Simulation summary

crystal  space group  system  experiment  functional  remark  result
CdPbAs2  Ama2  at the lattice parameters of CdSnAs2  -  PBEsol  -  density of states within about 0.4 eV of the Fermi energy 0.182 states/eV per atom
TaNiGe  Imm2  -  -  LDA  -  V/N 13.6 Å3/atom
Cu4Ru2NiAl9  P4mm  -  -  HSE12s  -  computed bandgap energy 0.00 eV
Mo2RhNi8  C2/m  -  -  MACE-MPA-0 (machine-learned potential)  without LO-TO splitting  highest optical phonon frequency at Γ 228 1/cm
MnNi3Pt  I4mm  -  -  PBEsol+DMFT  not the ground state  highest long-lived on-site d-electron moment in the paramagnetic (PM) phase 3.381 μ_B; highest instantaneous on-site magnetic moment of the d electrons 3.574 μ_B
Sc4AsTeSeS  Imma  Imma ordered phase, 50% dissimilar pairs  -  r2SCAN  -  density of states within about 0.4 eV of the Fermi energy 0.463 states/eV per atom; energy per atom referenced to the P2/m atomic arrangement 0.873 meV/atom
SrO2  Pa-3  -  SrO2 (tetragonal, I4/mmm): density 4.78 g/cm³ (298 K)  HSE06  -  ρ 4.144 g/cc; mean NN distance 1.829 angstrom; cell parameter a 5.766 angstrom; average Sr-site bond length (6 nearest neighbors) 2.529 angstrom
Nb2Mg  I4/mmm  -  -  HSE06  -  bulk modulus 97 GPa
Nb2Co  P-3m1  at the lattice parameters of Nb2Ru  -  PBEsol  -  density of states within about 0.2 eV of the Fermi energy 0.921 states/eV per atom; degree of spin polarisation around E_F 33.89 %; maximum spin magnetic moment on a single atom 1.107 μ_B
Ba2LaAcO4Br2  Amm2  at the lattice parameters of Ba2LaAcO4I2  -  r2SCAN  -  computed bandgap energy 3.56 eV
AgAlSe2O8  C2/m  under 6 GPa pressure  -  HSE06  -  V/N 12.0 Å3/atom
ScTa5  Cm  under 1 GPa pressure  -  optPBE-vdW  -  V/N 19.0 Å3/atom